DFT results

| compound | case | functional | remark | result |
|---|---|---|---|---|
| organosilicate glass (SiCOH) with CH3/Si = 2/3 (Si27C18O45H54 model) | reaction Si-O + H2 → Si-H + H-O of one molecule with one Si-O bond, local geometry of one 1.63 Å bond selected for low product-state energy: target Si linked to 3 O and 1 C, outgoing O to 2 Si with a bridging angle of 140° | r²SCAN+rVV10 | the glass is a bond-switching model | ΔZPE of the pre-reaction complex (vs. free molecule + bare glass) 0.03 eV; ΔZPE‡ relative to the separated gas molecule and glass host 0.11 eV; zero-point vibrational energy correction to the reaction energy (isolated molecule and bare glass as reactants) 0.24 eV |
| LaAlO3 in non-crystalline form | reaction La-O + NH3 → La-NH2 + H-O of one molecule with one La-O bond, at a representative 2.45 Å La–O bond, with the attacked La coordinated by 6 O, and the leaving O by 1 Al and 3 La at 99°, 112° and 121° to that bond | r²SCAN+rVV10 | a learned potential made the glass; other bonds change too | ΔZPE of the pre-reaction complex (vs. free molecule + bare glass) 0.12 eV |